DFT results

Calculations on CdAg₂GeSe₄ (I4̄, #82) with DFT (r2SCAN) yield a ρ_calc of 5.62 g/cm^3, an E_compound − E_competing phases of -1 meV atom⁻¹ and a cohesive energy E_c of 2.98 eV atom⁻¹.

With DFT (r2SCAN), we obtain for orthorhombic MgSiO₃ perovskite a ρ_calc of 4.10 g/cm^3, an E_compound − E_competing phases of 201 meV atom⁻¹ and a cohesive energy E_c of 5.85 eV atom⁻¹. Experiment gives MgSiO3 (Pnma) a density of 4107 kg/m³ (perovskite, 290 K, high-pressure phase, value at zero pressure).

With r2SCAN+U, we obtain for Ca2FeCrO5 (Pnma) a ρ_calc of 4.06 g/cm^3 and an E_compound − E_competing phases of 10 meV atom⁻¹.

With r2SCAN+rVV10, we obtain for BaBS₃ (P1, #1) a ρ_calc of 3.24 g/cm^3, an E_compound − E_competing phases of 55 meV atom⁻¹ and a cohesive energy E_c of 4.84 eV atom⁻¹.

Calculations on MgK₂GeTe₄ (I4̄2m, #121) with r2SCAN+rVV10 yield a ρ_calc of 4.37 g/cm^3, an E_compound − E_competing phases of -28 meV atom⁻¹ and a cohesive energy E_c of 3.07 eV atom⁻¹.

With r2SCAN+rVV10, we obtain for Na2HgSnSe4 (I-4) a ρ_calc of 4.74 g/cm^3, an E_compound − E_competing phases of 45 meV atom⁻¹ and a cohesive energy E_c of 2.89 eV atom⁻¹.

With r2SCAN+rVV10, we obtain for In₃Se₄ (I4̄2m, #121) a ρ_calc of 5.13 g/cm^3, an E_compound − E_competing phases of 103 meV atom⁻¹, a cohesive energy E_c of 3.24 eV atom⁻¹ and a DOS(E_F) of 0.31 per eV per atom.

Calculations on AcPd2Si2 (C2/c) with DFT (r2SCAN) yield a ρ_calc of 8.22 g/cm^3, an E_compound − E_competing phases of 9 meV atom⁻¹, a cohesive energy E_c of 5.08 eV atom⁻¹ and a DOS(E_F) of 0.45 per eV per atom.